Simulation summary

| Formula | Symmetry | Case | Functional | Remark | Result | experiment |
|---|---|---|---|---|---|---|
| hexagonal PdCo | P-6m2 | ε_[0001] = +1.5%, uniaxial | PBEsol | - | density of states within about 0.2 eV of the Fermi level 1.036 states/eV per atom; mean Fermi velocity 3.345 10⁵ m/s; spin polarisation near the Fermi level -73.70 %; largest spin moment on one atom 1.929 μB; energy relative to the unstrained cell 2.690 meV/atom; uniaxial stress, positive in tension 4.430 GPa | unstrained PdCo (phase not stated): ordered moment = 2 μB (for Co, neutron diffraction) |
| monoclinic Mo2Ta2HfC5 | C2/m | sheared by +4.5% between the [100] and [010] axes | PBEsol | - | density of states within about 0.2 eV of the Fermi level 0.314 states/eV per atom | - |
| orthorhombic Ni3Co3FeMn | Pmmm | - | AM05 | - | density of states within about 0.2 eV of the Fermi level 1.260 states/eV per atom; spin polarisation near the Fermi level 19.30 %; largest spin moment on one atom 2.583 μB | - |
| trigonal Ga2NP | P3m1 | - | r2SCAN | - | density of states within about 0.2 eV of the Fermi level 0.057 states/eV per atom | - |
| NbSSe | - | two-dimensional crystal, biaxial strain ε_∥ = +0.75% | r2SCAN | - | density of states within about 0.2 eV of the Fermi level 0.947 states/eV per atom; energy relative to the unstrained cell 1.488 meV/atom; mean in-plane stress, positive in tension 1.015 N/m | - |
| orthorhombic ordered NiGe0.5Si0.5 | Pmm2 | under biaxial strain of +1% in the (001) plane | PBEsol | - | density of states within about 0.2 eV of the Fermi level 0.315 states/eV per atom; mean Fermi velocity 5.787 10⁵ m/s; mean in-plane stress, positive in tension 2.758 GPa | - |
| tetragonal VCaSrO4 | I4mm | - | LDA | - | density of states within about 0.2 eV of the Fermi level 0.326 states/eV per atom; spin polarisation near the Fermi level 79.03 %; largest spin moment on one atom 0.673 μB | - |
| Mo2CoNiSi2 | R-3m | - | WC | - | density of states within about 0.2 eV of the Fermi level 0.895 states/eV per atom; spin polarisation near the Fermi level 18.84 %; largest spin moment on one atom 1.009 μB | - |
| TiNi6Al | P4/mmm | - | PBEsol | - | density of states within about 0.2 eV of the Fermi level 0.666 states/eV per atom | - |
| rhombohedral IrRuSi4 | R-3m | +1% (0001) biaxial strain, out-of-plane dimension fixed | PBE | - | density of states within about 0.2 eV of the Fermi level 0.555 states/eV per atom; energy relative to the unstrained cell 3.379 meV/atom; mean in-plane stress, positive in tension 3.476 GPa | - |
| rock-salt cerium monoxide | - | - | WC | doubtful | density of states within about 0.2 eV of the Fermi level 1.486 states/eV per atom | - |
| hexagonal ordered W0.5Mo0.5Co3 | P-6m2 | external pressure of 20 GPa | LAK | doubtful | density of states within about 0.2 eV of the Fermi level 0.472 states/eV per atom; spin polarisation near the Fermi level 28.17 %; largest spin moment on one atom 0.963 μB | - |
| hcp thallium | - | - | PBE+D3(BJ) | - | density of states within about 0.2 eV of the Fermi level 0.423 states/eV per atom; Drude plasma energy (mean over directions) 7.513 eV; Drude plasma energy (in the basal plane) 7.007 eV; Drude plasma energy (along c) 8.435 eV; resistivity times mean free path, ρλ (mean over directions) 11.23 10⁻¹⁶ Ω m²; resistivity times mean free path, ρλ (in the basal plane) 12.91 10⁻¹⁶ Ω m² | - |
| tetragonal ZnCd2Pt | P4/mmm | ε_[001] = -2%, uniaxial | PBE | - | density of states within about 0.2 eV of the Fermi level 0.340 states/eV per atom; mean Fermi velocity 9.757 10⁵ m/s | - |
| perovskite-type Rh3GdB | - | - | PBE+U | - | density of states within about 0.2 eV of the Fermi level 0.680 states/eV per atom; spin polarisation near the Fermi level 0.81 %; largest spin moment on one atom 7.049 μB | - |
| monoclinic ordered Sn0.5Si1.5GeC | Cm | ε_[001] = +2%, uniaxial | PBE | - | density of states within about 0.2 eV of the Fermi level 0.116 states/eV per atom | - |
| monoclinic NbTaCN | Cm | - | r2SCAN | - | density of states within about 0.2 eV of the Fermi level 0.514 states/eV per atom; mean Fermi velocity 3.440 10⁵ m/s | - |
| trigonal AlCuAg2 | P3m1 | - | PBE | - | density of states within about 0.2 eV of the Fermi level 0.208 states/eV per atom; mean Fermi velocity 10.29 10⁵ m/s | - |
| rhombohedral CrPtO2 | R-3m | fixed PtCoO2 cell | r2SCAN+rVV10 | doubtful | density of states within about 0.2 eV of the Fermi level 0.114 states/eV per atom | - |
| Sr2TiNbO6 | P4/mmm | -1.6% biaxial strain in the (110) plane | PBE | - | density of states within about 0.2 eV of the Fermi level 0.204 states/eV per atom | - |
| CoNi3Si4 | Pm | on the lattice of CoNi3Ge4 | PBEsol | - | density of states within about 0.2 eV of the Fermi level 0.323 states/eV per atom | - |
| beta-titanium tribromide | P6_3/mcm | +3.6% (0001) biaxial strain, out-of-plane dimension fixed | PBE+D3(BJ) | doubtful | density of states within about 0.2 eV of the Fermi level 0.655 states/eV per atom; spin polarisation near the Fermi level 66.40 % | - |
| trigonal ReTaSe3Te | P3m1 | external pressure of 6 GPa | PBE+D3(BJ) | - | density of states within about 0.2 eV of the Fermi level 0.878 states/eV per atom; spin polarisation near the Fermi level 10.21 % | - |
| ZnGeSe3 | - | two-dimensional crystal | r2SCAN | - | density of states within about 0.2 eV of the Fermi level 0.236 states/eV per atom | - |